With ωB97M-V/SMD//B3LYP-D4, we obtain for the aqueous oxidation of the Si-H bond of SiF3-H by ClO⁻ (3 further explicit waters, etchant at 1 mol/L, multistep oxidation) (remark: this method missed its lab check) an electronic energy of the first intermediate relative to the separated reactants (adduct) of -91.8 kJ/mol, an electronic energy of the second transition state relative to the separated reactants (Si-O forms) of -79.6 kJ/mol, an electronic energy of the second intermediate relative to the separated reactants (adduct) of -92.1 kJ/mol, an electronic energy of the third transition state relative to the separated reactants (H-O forms, Si-H breaks and O-Cl breaks) of -27.7 kJ/mol and an electronic energy of the product complex relative to the separated reactants of -494.8 kJ/mol.